Calculated properties

| Formula | Case | Theory | Remark | Result |
|---|---|---|---|---|
| Ni(PF₃)₄(a) → Ni(PF₃)₃(a) + PF₃(a), NiSi(111), Ni/Si termination | - | optB88-vdW//rev-vdW-DF2 | this method puts whole depositions too far uphill | ΔrE for separately adsorbed species -1.05 eV |
| Y₂Si₂O₇ in non-crystalline form | reaction Si-O + H2O → Si-OH + H-O of one molecule with one Si-O bond, single site chosen for a low-energy product: bond length 1.7 Å, Si under attack bound to 4 O, departing O bound to 2 Si and 1 Y with angles of 128° and 139° to that bond | r2SCAN+rVV10 | this method missed its lab check on reaction energies; a learned potential made the glass; other bonds change too; the search is unsure in glasses with a metal | ΔEr with respect to the isolated gas molecule and the empty glass host (exothermic if < 0) -1.07 eV |
| a-SiO₂ (4.1 OH/nm²) | reaction O-[C4H12NSi]* + Ru(dmpd)2 → O-Ru(dmpd)* + [C4H12NSi]dmpd (Ru(dmpd)2 = bis(2,4-dimethylpentadienyl)ruthenium) at a full inhibitor layer of bis(dimethylamino)dimethylsilane (bound by SiMe2(NMe2)2 + H* → SiC4H12N* + C2H7N; 2.1 per nm²), A = 1.45 nm² per cell | ωB97M-V//r2SCAN+rVV10 | not checked against measurements; one patch of a glass that a learned potential made; the slab has a lower form | final-state energy with products adsorbed, relative to reactants at infinite separation 1.80 eV; reaction energy from the separated reactants to the separated products 2.48 eV |
| the reaction SiHCl* → SiH* + Cl* on Si-terminated ZrSi2(021) (axes c < a < b) | - | RPBE//rev-vdW-DF2 | not checked against measurements | ΔrE for separately adsorbed species -0.58 eV |